Computed values

amorphous mixed oxide of indium, gallium and zinc in the atomic proportions 3:1:2, O atom (bonded to 1 Ga and 3 Zn; 3.57 Å from the defect) at interstitial H (charge -1; as a hydroxyl; nearest metals In at 2.7 Å, In at 2.8 Å, In at 2.8 Å, Ga at 2.9 Å and Zn at 3.3 Å)
functional: DFT (r2SCAN)
remark: not checked against measurements; a learned potential made the glass; it may ionize in a larger cell; metals trap two of the electrons, and in HSE06 such forms are almost never as stable as charge +1; without the cell's charged background, about 0.2 eV higher per unit of positive charge; with the core hole its sign may differ
initial-state O 1s binding-energy shift (relative to its element's mean in the defect-free film): 0.46 eV
initial-state O 1s binding-energy shift (relative to the same atom without the defect): -0.05 eV